Simulation summary

AlFeMnSi (Pmmm, #47)
functional: DFT-r2SCAN
calculated band gap E_g: 0.0 eV

SnErCsI6 (P312, #149), 119Sn Mössbauer effect
functional: r²SCAN+rVV10
δ(Sn) relative to CaSnO3 or SnO2: 4.03 mm/s
Sn quadrupole splitting: 0.05 mm/s
tin electric field gradient (V_zz): -0.63 ×10²¹ V/m²
Sn quadrupolar asymmetry parameter η_Q: 0.00